Computed values

bixbyite Y2O3, nitrogen–hafnium complex (NO–HfY), charge -1, spin 1/2, on the Y site with 6 O at a mean 2.28 Å, about C1 symmetry, nucleus: Y with 6 O at 2.24 to 2.36 Å, 3.8 Å from the atom with the most spin by HSE06 (remark: hardly checked against measurements for such a metal; the orbital term is left out, and may be large; the isotropic part lacks core polarization) -> principal ⁸⁹Y hyperfine value (smallest in size) -24.4 MHz, principal ⁸⁹Y hyperfine value (middle in size) -25.6 MHz, principal ⁸⁹Y hyperfine value (largest in size) -34.5 MHz